Calculated properties

## BeCrO$_{3}$ (No. 31), compare: mixture
LDA against the same mixture relaxed again results
ΔE$_{LDA}$ vs. competing-phase mixture: 32 meV per atom

## calcite-type AlBO$_{3}$, compare: mixture
LDA against the same mixture relaxed again results
ΔE$_{LDA}$ vs. competing-phase mixture: -17 meV per atom

## Hf2Ti2Pd (I4/mmm), compare: mixture
LDA against the same mixture relaxed again results
ΔE$_{LDA}$ vs. competing-phase mixture: 34 meV per atom

## Fr$_{4}$SrCdPo$_{4}$ (No. 23), compare: mixture
LDA against the same mixture relaxed again results
ΔE$_{LDA}$ vs. competing-phase mixture: 49 meV per atom

## YNbCo (P4/nmm), compare: mixture
LDA against the same mixture relaxed again results
ΔE$_{LDA}$ vs. competing-phase mixture: -2 meV per atom

## Ba$_{2}$CaRuSb$_{3}$ (No. 11), compare: mixture
LDA against the same mixture relaxed again results
ΔE$_{LDA}$ vs. competing-phase mixture: 99 meV per atom